DFT results

| Compound | Space group | Method | Result | experiment |
|---|---|---|---|---|
| CaThI4 | P3m1 | HSE06 | calculated least direct gap 1.22 eV | - |
| Cs2NaLaP2 | P-4m2 | HSE06 | calculated least direct gap 2.18 eV | - |
| Cs2CaScI6 | Imm2 | HSE06 | calculated least direct gap 1.47 eV; calculated band gap with spin-orbit coupling 1.29 eV | - |
| Ra2MnSiO6 | P2_1 | r²SCAN+U | calculated least direct gap 3.07 eV | - |
| CsNa2H3 | I4/mmm | r2SCAN | calculated least direct gap 3.96 eV | - |
| BeP2O5F2 | I2_13 | HSE06 | calculated least direct gap 8.50 eV | - |
| Ag2RuTaO6 | C2/c | r2SCAN | calculated least direct gap 1.03 eV | - |
| Sr3PtI4 | P63/m | HSE06 | calculated least direct gap 0.29 eV | - |
| Rb2Pt3Se4 | C2/m | HSEsol | calculated least direct gap 0.61 eV; density 6.74 g/cm³; energy above competing phases 149 meV/atom | - |
| Rb2LiCuBr4 | Fddd | PBE | calculated least direct gap 2.18 eV | - |
| GaOCl | Cmcm | HSE06 | calculated least direct gap 5.41 eV | - |
| Li2CdSiS4 | Pmn21 | r²SCAN+rVV10 | calculated least direct gap 3.25 eV | band gap 3.76 eV (orthorhombic) |
| NaLi3(SO4)2 | P1 | HSE06 | calculated least direct gap 7.32 eV; density 2.17 g/cm³ | - |
| ordered NbI3.5Br0.5 | Cm | r²SCAN+D4 | calculated least direct gap 0.60 eV | - |
| B2 LiF | - | r2SCAN | calculated least direct gap 9.64 eV | LiF (rock salt, Fm-3m): band gap 13.7 eV (mostly low-temperature values) |
| Cs2RbAg3Sb2 | R-3m | HSE06 | calculated least direct gap 2.04 eV | - |
| KAgH2 | I-42d | HSE06 | calculated least direct gap 3.93 eV; density 3.78 g/cm³ | - |
| HfClF3 | Fmmm | HSE06 | calculated least direct gap 4.67 eV | - |
| CsMn2Zn2As3 | P4mm | r²SCAN+rVV10 | calculated least direct gap 0.36 eV | - |
| La3Ti2N5I2 | I4/mmm | r²SCANh | calculated least direct gap 2.09 eV; density 5.86 g/cm³; energy above competing phases -111 meV/atom | - |
| MnF | R-3m | HSE06 | calculated least direct gap 2.31 eV; density 4.00 g/cm³ | - |
| YScSe3 | Fddd | r²SCAN+rVV10 | calculated least direct gap 1.27 eV | - |
| chalcopyrite CuAlS2 | I-42d | HSE06 | calculated least direct gap 3.17 eV | band gap 3.5 eV (chalcopyrite) |
| LaGaOSe2 | Pca21 | HSE06 | calculated least direct gap 2.61 eV | - |